Calculated properties

[r2SCAN+rVV10//rev-vdW-DF2] reaction Al(CH3CH(CH2)CH3)3(g) + 1/4 [CuCl]4(g) → Cu(s) + Al(CH3CH(CH2)CH3)2Cl(g) + CH3C(CH2)CH3(g) + 1/2 H2(g) (remark: this method missed its lab check, putting depositions too far uphill): ΔE_elec of reaction = -0.68 eV, ΔG at 200 °C with each gas at 1 bar = -1.69 eV, ΔG at 300 °C with each gas at 1 bar = -1.88 eV, ΔG at 400 °C with each gas at 1 bar = -2.06 eV
[optB88-vdW//rev-vdW-DF2] reaction WOF4(g) + H2(g) + 4/3 NH3(g) → W(s) + 2/3 N2(g) + H2O(g) + 4 HF(g) (remark: this method missed its lab check, putting depositions too far uphill): ΔE_elec of reaction = 3.54 eV, ΔG at 200 °C with each gas at 1 bar = 1.99 eV, ΔG at 300 °C with each gas at 1 bar = 1.66 eV, ΔG at 400 °C with each gas at 1 bar = 1.33 eV